DFT (r2SCAN) gives PtPd2Ag6 (C2/m) (remark: doubtful) an electronic density of states near the Fermi level (within about 0.2 eV) of 0.245 states/eV per atom.
DFT (r2SCAN) predicts that the Ca4Ag2ZnGa (11-20) surface (R-3m) (7.7 Å film) has a surface energy σ of 0.7 J/m^2.
DFT-PBEsol gives the SmCo2Si2 (101) surface (I4/mmm) (3.6 Å film) (remark: doubtful) a magnetic moment of 1.1 μ_B/atom.
LAK gives the ordered In0.6Ga0.4P (100) surface (I-4m2) (8.0 Å film) an electron affinity χ of 3.8 eV.
hybrid DFT (HSE06) predicts that a neutral missing Zn atom (site 2 of 2) in ordered ZnSi0.5Ge0.5P2 (I-4) (40-atom cell) has a computed max. energy gap near E_F of 1.596 eV and a computed ε(lowest unoccupied) − ε(highest occupied) of 0.000 eV.
hybrid DFT (HSE06) gives a neutral Se-on-Pb antisite (next to 4 Se and 2 Te) in ordered PbSe0.75Te0.25 (Cmmm) (32-atom cell) a computed max. energy gap near E_F of 0.471 eV and a computed ε(lowest unoccupied) − ε(highest occupied) of 0.471 eV.
r2SCAN+rVV10 gives the ScBi3O6 (010) surface (P21/c) (6.2 Å film) a valence band maximum below the vacuum level of 5.7 eV.
r2SCAN+rVV10 predicts that a neutral Cu-on-Ag antisite in Ag3CuF8 (R-3m) (24-atom cell) has a computed max. energy gap near E_F of 1.700 eV and a computed ε(lowest unoccupied) − ε(highest occupied) of 0.000 eV.
r2SCAN+D3(BJ) predicts that TiAgIn (P63/mmc) has a computed bandgap energy of 0.0 eV.
DFT-PBEsol gives Ru4IrNiAl4 (P4mm) an elastic stiffness constant C33 of 312.5 GPa, an elastic stiffness constant C44 of 150.4 GPa, a Poisson's ratio (Voigt–Reuss–Hill average) of 0.293, an isotropic aggregate V_P of 6.238 km s⁻¹, an aggregate shear-wave velocity V_S of 3.372 km s⁻¹ and a θ_D^el of 476.7 K.
DFT (r2SCAN) predicts that the (001) surface of NiSe (P42/mnm) (10.7 Å film) has an electronic density of states near the Fermi level (within about 0.2 eV) of 0.781 states/eV per atom.
HISS predicts that the (11-20) surface of Ru3Pt2Ni (P3m1) (6.8 Å film) has a computed bandgap energy of 0.0 eV.
DFT (r2SCAN) gives Mn substituting for Rh in RhTaO4 (P2/c) (1 in 4) a substitution energy of -3.0 eV.
HSE12s predicts that the (110) surface of MgZrNi2Bi2 (I-42d) (8.7 Å film) has a valence band maximum below the vacuum level of 4.0 eV.
DFT (r2SCAN) predicts that a thin film exposing the (100) face of ScPd7Ge2 (about 8 Å thick (on the ordered crystal's own axes), with Cu for the outermost Pd) (remark: doubtful: the cells may differ in a second way, such as a distortion that only some of them made, so their differences needn't come from the stated change) has an electronic density of states near the Fermi level (within about 0.2 eV) of 0.413 states/eV per atom.
hybrid DFT (HSE06) gives the TaNb2Mn3 (110) surface (P4/mmm) (8.6 Å film) a magnetic moment of 0.5 μ_B/atom.